Computed values

DFT (PBE) run on Cd6Se5Te in No. 8, (010) plane strained biaxially by +2.25%, remaining dimensions unchanged finished: computed direct gap E_g,dir = 0.198 eV
RPBE run on HfO2 in Pca21, -1.2% biaxial strain in the (001) plane finished: computed direct gap E_g,dir = 4.565 eV; vs experiment: unstrained HfO2 (phase not stated): smallest direct gap = 5.9 eV
HSE06@PBE run on As4S3Se3, ultrathin sheet finished: computed direct gap E_g,dir = 1.514 eV
vdW-DF-C09 run on Ga8TeSe7 in No. 156 finished: computed direct gap E_g,dir = 0.525 eV
DFT (PBE) run on Na2LaYO4 in No. 12 finished: computed direct gap E_g,dir = 3.979 eV
PBE0@PBE run on Sn2CN4 in No. 41 finished: computed direct gap E_g,dir = 3.679 eV
HSE06@PBE run on boron orthophosphate in No. 1, (001) plane strained biaxially by -3%, remaining dimensions unchanged finished: computed direct gap E_g,dir = 7.891 eV
PBEsol0 run on In4Se3S in P3m1 finished: computed direct gap E_g,dir = 1.705 eV